| Crystal | Space group | Theory | Average volume per atom [Å3/atom] |
|---|---|---|---|
| tetragonal Tl2CaP4O12 | I-4 | r2SCAN | 15 |
| monoclinic Cs2ThBr4Cl2 | C2/m | r2SCAN+rVV10 | 37 |
| tetragonal Sc3Rh2Ga | P4/mmm | r2SCAN | 17 |
| monoclinic CsNa(ClO3)2 | C2/c | r2SCAN | 19 |
| triclinic CuPuH2Cl8 | P-1 | r2SCAN+U+rVV10 | 23 |
| tetragonal Mg5Ag4Sn | P4/mmm | r2SCAN | 19 |
| N4I | Pna21 | r2SCAN+rVV10 | 26 |
| orthorhombic K2AgMnBr5 | Cmc21 | r2SCAN+U+rVV10 | 29 |
| trigonal Ac2AsH2I | P-3m1 | r2SCAN | 25 |
| Y2Ag3SnS6 | C2/m | r2SCAN | 21 |
| monoclinic Ce3Pa2PuP6 | C2/m | r2SCAN | 24 |
| triclinic C15H15CuN2O6P | P-1 | r2SCAN+rVV10 | 10 |